Simulation summary

Calculations on TiV2AlC2 [No. 194] with hybrid DFT (HSE06) yield a DOS near EF (about ±0.4 eV) of 0.289 states/eV per atom, a Hill shear modulus of 155.6 GPa, a Young's modulus (Voigt–Reuss–Hill average) of 375.0 GPa, an elastic stiffness c11 of 420.5 GPa, an elastic stiffness c12 of 104.4 GPa and an elastic stiffness c13 of 121.4 GPa.

With DFT (r2SCAN), we obtain for La3CuHfS7 [No. 173] (remark: doubtful: it relaxed to a cell whose proportions differ from the given one's by over 8%) an elastic stiffness c13 of 50.40 GPa, an elastic stiffness c33 of 58.13 GPa, an elastic stiffness c44 of 21.26 GPa, a Poisson's ratio νH in the Hill approximation of 0.352, a longitudinal wave speed cL in a polycrystal of 3.984 km s⁻¹ and a shear sound speed (polycrystalline) of 1.905 km s⁻¹.

With hybrid DFT (HSE06), we obtain for RbMoBr6 [No. 166] a mean atomic volume of 36.0 Å^3/atom.

With DFT (r2SCAN), we obtain for Mo6SnPb [No. 200] a mean atomic volume of 16.9 Å^3/atom.